DFT results

* ScInN$_2$ in P4/mmm, no. 123, (110) slab, thickness t = 9.2 Å: r2SCAN+D3(BJ)-ATM surface formation energy 1.29 J/m^2
* Li2Ag5 in C2/m, (100) surface, 9.6 Å film: PBEsol (remark: doubtful: it includes the strain energy of another functional's geometry) surface formation energy 0.97 J/m^2
* BiP in R3m, no. 160, (11$\bar{2}$0) slab, thickness t = 8.1 Å: SCAN (remark: doubtful: it includes the strain energy of another functional's geometry) surface formation energy 0.41 J/m^2
* hexagonal VSi$_2$, (0001) slab, thickness t = 10.6 Å: PET-OMat-S (machine-learned potential) surface formation energy 1.98 J/m^2
* LaTeF in P4/nmm, no. 129, (100) slab, thickness t = 10.6 Å: PBEsol surface formation energy 0.63 J/m^2
* CdHgSe$_2$ in P3m1, no. 156, (11$\bar{2}$0) slab, thickness t = 8.8 Å: LDA (remark: doubtful: it includes the strain energy of another functional's geometry) surface formation energy 0.30 J/m^2
* Pd in Fm$\bar{3}$m, no. 225, (001) slab, thickness t = 17.4 Å: MEAM (force field) surface formation energy 1.73 J/m^2; vs experiment: Pd (fcc, Fm-3m): mean surface energy 2.1 J/m²
* wurtzite InP in P63mc, (10-10) surface, 7.1 Å film: RPBE+D3 (remark: doubtful: it includes the strain energy of another functional's geometry) surface formation energy 0.63 J/m^2; vs experiment: InP (F-43m): surface energy 0.86 J/m² (single crystal, (110) face, indentation bend fracture)